homogeneous gas reaction InCl3 + GeH3 → InCl2 + GeH3Cl (abstraction route) | r²SCAN-D4//ωB97X-D3(BJ) | enthalpy change from reactants to products at 298 K: -52.3 kJ/mol
insertion reaction NbCl5 + SiHCl → Nb(SiHCl2)Cl4 in the gas phase | PBE0-D3(BJ)//ωB97X-D3(BJ) (remark: the same calculation in ωB97M-V missed its lab check on transition metals' reaction enthalpies; an atom bridges the metal and another atom in the product) | enthalpy change from reactants to products at 298 K: -205.6 kJ/mol